First-principles data

1. Na2H4AlO4Cl (P4/nmm), neutral Al-on-Na antisite, 48-atom cell, from the pure elements: r²SCAN (remark: doubtful: the cell's symmetry or starting geometry may have kept it from a lower structure) formation enthalpy 5.26 eV
2. LaRhSb2 (lanthanum rhodium antimonide) (C2/m), point defect Sb_i^0, 32-atom supercell, elemental reference states: r²SCAN formation enthalpy 1.81 eV
3. hafnium indium carbide MAX phase (P63/mmc): r²SCAN DOS near EF (about ±0.4 eV) 0.253 states/eV per atom
4. Ba2MgBi2 (Cmc21), As substituting for Bi (8-fold site), 1 in 12: DD-RSH-CAM calculated largest Eg near the Fermi energy 1.035 eV, calculated energy gap between occupied and unoccupied states 1.035 eV
5. Zr5TiPt4Ni2 intermetallic (Pm): BEEF-vdW calculated energy band gap 0.00 eV
6. CdI2-type silicon(IV) sulfide (P-3m1), point defect Nb_Si, 11.1% Nb substitution: r²SCAN+D3(BJ) (remark: doubtful: the cells may differ in a second way, such as a distortion that only some of them made, so their differences needn't come from the stated change) calculated largest Eg near the Fermi energy 0.887 eV, calculated energy gap between occupied and unoccupied states 0.000 eV
7. Mn2Ni3Cu (P4/mmm): PBEsol+DMFT calculated energy band gap 0.00 eV
8. Mg3Nb2O8 (magnesium niobium oxide) (C2/m), point defect S_O (next to 1 Nb), 1-in-16 replacement: GGA-PBEsol substitution energy 3.50 eV
9. CoNiCu3 intermetallic, (11-20) film, thickness of about 7 Å, with substitution of the outermost Co by Pt: r²SCAN magnetization M 0.33 μB per atom
10. In4Ga3As4Sb3 (R3m): PET-OMat-S+D3(BJ) (machine-learned potential) incompressibility 50 GPa
11. Pd4Ag3 intermetallic (I4/mmm), (101) surface plane, 8.3 Å thin film: GGA-PBEsol WF 4.72 eV
12. Ga8TeSe6S (P3m1), point defect V_Ga^0 (site 2 of 8), 48-atom supercell, elemental reference states: r²SCAN+D3(BJ) formation enthalpy 2.55 eV
13. BaAgCuSb2 (barium silver copper antimonide) (P4/nmm), (100) surface plane, 7.1 Å thin film: r²SCAN surface energy per unit area 0.63 J m⁻²
14. Sc2PBi (P63/mmc), point defect As_Bi, 1-in-8 replacement: r²SCAN a-axis length 3.927 Å, lattice parameter c 13.37 Å, average distance from the dopant site to its 6 nearest neighbors 2.829 Å, volume change per atom -1.373 %
15. (11-20) Bi2Sb2Te3 surface (R-3m), 4.4 Å thin film: PBEsol+D3(BJ) (remark: doubtful) WF 4.29 eV
16. ScHfPt4Al2 intermetallic (P-6m2): r²SCAN a-axis length 4.240 Å, lattice parameter c 8.703 Å
17. YMn2Si (yttrium manganese silicide) (R3m), point defect V_Mn^0 (site 2 of 2), simulation box of 32 atoms: r²SCAN (remark: doubtful) DOS near EF (about ±0.4 eV) 0.600 states/eV per atom, spin polarization near the Fermi level -1.15 %, net μ_spin per cell 17.41 μ_B, largest atomic spin magnetic moment 3.267 μ_B
18. CaZn3Ge2 (calcium zinc germanide) (C2/m), (100) surface plane, 14.4 Å thin film: HSE12s calculated energy band gap 0.00 eV
19. Ga5PAs2Sb2 (I-4m2): SevenNet-0 (machine-learned potential) minimum optical phonon frequency ω_min at the Γ point (imaginary modes negative) 38.90 1/cm
20. BaCuBi intermetallic (I41md), (110) surface plane, 6.6 Å thin film: r²SCAN surface energy per unit area 0.51 J m⁻²
21. FeCo4Ni4 intermetallic (I4/mmm), (001) surface plane, 3.5 Å thin film: DFT-LDA (remark: doubtful: it includes the strain energy of another functional's geometry) surface energy per unit area 3.43 J m⁻²
22. RhPd8 intermetallic (I4/mmm), (110) surface plane, 5.8 Å thin film: r²SCAN+SOC calculated energy band gap 0.00 eV
23. Cs2NaAlF6 (Fm-3m): mTASK calculated largest Eg near the Fermi energy 11.75 eV, calculated energy gap between occupied and unoccupied states 11.75 eV
24. Mn2Pd6Ag intermetallic (C2/m), (100) surface plane, 8.2 Å thin film: HSE03 (remark: not the ground state) DOS near EF (about ±0.2 eV) 0.388 states/eV per atom, spin polarization near the Fermi level -26.74 %, largest atomic spin magnetic moment 4.532 μ_B
25. VW4Sn intermetallic (Amm2): PET-MAD-S 1.6 (machine-learned potential) Voigt–Reuss–Hill shear modulus 81.80 GPa, Young's modulus E in the Hill approximation 219.3 GPa, highest zone-center phonon frequency of the computed cell 252.9 1/cm, excess enthalpy over a mechanical mixture of Cmmm V5Sn and Cmmm W5Sn 0.355 meV per atom, νH 0.340, vL (polycrystal) 4.661 km s⁻¹
26. Sr2CoO2Cl2 (I4/mmm), point defect H_i^0, 35-atom supercell, elemental reference states: r²SCAN formation enthalpy 1.35 eV
27. Ag3AuIn8 intermetallic (P422): r²SCAN incompressibility 63 GPa
28. LaPdAuSn2 intermetallic (P4/nmm): r²SCAN a-axis length 4.662 Å, lattice parameter c 10.79 Å, calculated density 9.626 g cm⁻³, mean nearest-neighbour distance 2.821 Å, shortest interatomic distance 2.587 Å
29. HfTa2Se6 (C2/m), sheet, 1 layer: HSE06+D3(BJ) DOS near EF (about ±0.2 eV) 0.419 states/eV per atom
30. Mg6AuGa (I4/mmm), (100) surface, 12.3 Å film: r²SCAN DOS near EF (about ±0.2 eV) 0.340 states/eV per atom
31. ScNbSi (scandium niobium silicide) (P4/nmm), point defect V_Nb^0, 24-atom supercell, elemental reference states: PET-MAD-S 1.6 (machine-learned potential) formation enthalpy 2.14 eV
32. Sc2BiO2 (I4/mmm), (101) surface, 10.5 Å film: WC surface energy per unit area 1.07 J m⁻²